First-principles data

amorphous Ga-Zn-O with Ga:Zn = 2:1, O atom (bonded to 2 Ga and 1 Zn; 3.73 Å from the defect) at an O vacancy (charge +2; the missing O was bonded to 3 Ga and 1 Zn; nearest metals Ga at 2.4 Å, Ga at 2.4 Å, Ga at 2.5 Å, Zn at 2.7 Å and Zn at 3.0 Å); LAK on r2SCAN geometries (remark: such values missed their lab check; a learned potential made the glass; includes a lasting rearrangement of the glass); quadrupole coupling C_Q of ¹⁷O 4.92 MHz
amorphous In-Ga-Zn oxide (In:Ga:Zn = 1:2:1), O atom (bonded to 3 Ga at 1.89 to 1.92 Å), defect-free, quenched sample 5; r2SCAN with semicore states (remark: such values missed their lab check; a learned potential made the glass); quadrupole coupling C_Q of ¹⁷O 5.80 MHz
amorphous Ga-Zn-O with Ga:Zn = 5:1, O atom (bonded to 3 Ga; 3.44 Å from the defect) at interstitial H (charge -1; as a hydroxyl; nearest metals Ga at 2.4 Å, Zn at 2.5 Å, Zn at 2.5 Å, Ga at 2.6 Å and Ga at 2.7 Å); r2SCAN meta-GGA (remark: such values missed their lab check; a learned potential made the glass; metals trap two of the electrons; includes a lasting rearrangement of the glass); quadrupole coupling C_Q of ¹⁷O 5.06 MHz; field-gradient asymmetry η 0.53
non-crystalline In–Ga–Zn oxide with [In]:[Ga]:[Zn] = 2:3:1, O atom (bonded to 3 Ga; 3.06 Å from the defect) at an O vacancy (charge 0; the missing O was bonded to 2 In and 2 Ga; nearest metals Ga at 1.6 Å, In at 2.0 Å, In at 2.2 Å, Ga at 2.2 Å and Zn at 3.5 Å); LAK on r2SCAN geometries (remark: such values missed their lab check; a learned potential made the glass); quadrupole coupling C_Q of ¹⁷O 5.83 MHz